r2SCAN meta-GGA gives a neutral As vacancy (site 3 of 3) in Ga6AlAs7 (R3) (42-atom cell) a mean outward shift of the defect site's first shell of neighbours of -0.216 Å and a largest shift of a host atom of 0.575 Å.
r²SCAN+SOC predicts that Mo₂Nb₂TaSi₁₀ (Fmmm) has a density of states within about 0.4 eV of the Fermi level of 0.263 states/eV per atom.
r2SCAN meta-GGA gives the Sc_Pt defect in L12 Pt₃Fe (1 in 24) (remark: not the ground state; doubtful) a net spin moment of the cell of 36.68 μB.
r2SCAN meta-GGA gives TiNaCs₂Br₆ (Fm3̄m) a formation energy of -1.9 eV/atom.
r²SCAN+D3(BJ) predicts that the V_S[0] defect (next to 2 Hf and 1 Zr) in ZrHf₃S₂Se₆ (Cm) (36-atom cell) has a mean outward shift of the defect site's first shell of neighbours of 0.379 Å and a largest shift of a host atom of 0.382 Å.
DFT (PBEsol) gives the Ge_Si[0] defect (next to 3 Ge, 2 Si, 2 V and 3 W) in WVGeSi₃ (Amm2) (36-atom cell) a density of states within about 0.4 eV of the Fermi level of 0.330 states/eV per atom.
DFT (PBEsol) gives the V_Ga[0] defect (next to 7 Ga, 2 Ni and 2 Sc) in Ga₁₀NiCoSc₂ (P4/mmm) (28-atom cell) a density of states within about 0.4 eV of the Fermi level of 0.334 states/eV per atom.
MS0 gives SnGaBa₂As (P2₁/m) (remark: doubtful: it includes the strain energy of another functional's geometry) a formation energy of -0.8 eV/atom.
DFT-LDA gives a neutral Zr-on-Te antisite in a sheet of ZrTeS4 (36-atom cell) an ionization energy of 6.6 eV.
PET-OMAD-S (machine-learned potential) gives an ultrathin sheet of Ti₂Hf₃S₄Se₆ (Cm) (1 layer) (remark: doubtful: it includes the strain energy of another functional's geometry) a formation energy of -1.3 eV/atom.
r2SCAN meta-GGA gives a (101̄1)-oriented surface of Mn₇Nb₆ (R3̄m) (4.1 Å film) a density of states within about 0.2 eV of the Fermi level of 1.018 states/eV per atom.
HSE06 hybrid DFT gives the V_C[0] defect (site 2 of 2) in Ti₆HfSiC₄ (P6̄m2) (48-atom cell, from the pure elements) (remark: doubtful: it includes the strain energy of another functional's geometry) a formation energy of 2.4 eV.